Calculated properties

According to DFT-r2SCAN, PdOsRe3Ti5(112) (P4/mmm) has a workfunction of 3.94 eV.
At the DFT-r2SCAN level, Pd9Mn7 (I4/mmm) shows a bulk elastic modulus of 146 GPa.
At the HSEsol level, InZn15Cd16PTe31 (Cm) shows a calculated band gap of 1.63 eV.
At the r2SCAN+rVV10 level, the (230) surface of Cd3BeTe4 (Pmn21) shows a surface energy γ of 0.37 J/m².
At the DFT-r2SCAN level, delafossite CuPrO2 shows a formation energy from the elements of -2.42 eV per atom.
At the r2SCAN+rVV10 level, ThTl2Te3(100) (Pnma) shows an ionization potential of 4.50 eV.
At the r2SCAN+rVV10 level, Zn3As2S2(100) (I41/amd) shows a surface energy γ of 0.60 J/m².
According to r2SCAN+rVV10, the (001) surface of LiUO2(AsO4)·4H2O (P4/n) has an EA (semi-local DFT) of 4.90 eV and an ionization potential (semilocal DFT) of 7.86 eV.